Simulation summary

Hf4ZrN5 (R-3m) / PET-OMAD-S (machine-learned potential) / Hill shear modulus: 152.6 GPa / E_VRH: 382.5 GPa / Poisson's ratio νH in the Hill approximation: 0.254 / polycrystalline P-wave velocity: 6.036 km s⁻¹ / polycrystalline transverse sound velocity: 3.467 km s⁻¹ / θD from elastic constants: 508.6 K
InPS3 (C2/m), on the lattice of AgPS3 / rev-vdW-DF2 / hole eff. mass (directional harmonic avg.): 1.078 m_0
tetragonal Sb2AlAs3 (I-4m2, No. 119) / PET-OMAD-S (machine-learned potential) / volume per atom: 28 A^3/atom
monoclinic Zn2SeTe (Pm, No. 6) / PET-OMat-S+D3(BJ) (machine-learned potential) / Hill shear modulus: 24.39 GPa / E_VRH: 63.65 GPa / Poisson's ratio νH in the Hill approximation: 0.305 / polycrystalline P-wave velocity: 3.966 km s⁻¹ / polycrystalline transverse sound velocity: 2.100 km s⁻¹ / θD from elastic constants: 238.0 K
GaAlP2 (P-4m2), +1% biaxial strain in the (001) plane / GGA-PBE / unit cell dimension a: 3.934 Å / c: 5.450 Å / calculated density: 3.123 g/cm3 / mean nearest-neighbor separation: 2.391 Å / d_min(P–first shell): 2.388 Å / distance from phosphorus to the furthest atom in its first coordination sphere: 2.398 Å
tetragonal zirconium hafnium oxide (ZrHfO4) (P-4m2, No. 115), at a pressure of 9 GPa / PET-OMAD-S (machine-learned potential) (remark: without LO-TO splitting) / maximum zone-center phonon frequency (no LO-TO splitting): 681 cm-1
rhombohedral Mg2LaSbO6 (R-3, No. 148) / MACE-MPA-0 (machine-learned potential) / formation energy: -2.6 eV per atom
orthorhombic FePt2Ni intermetallic (Pmmm, No. 47) / GGA-PBEsol (remark: doubtful: it includes the strain energy of another functional's geometry) / formation energy: -0.2 eV per atom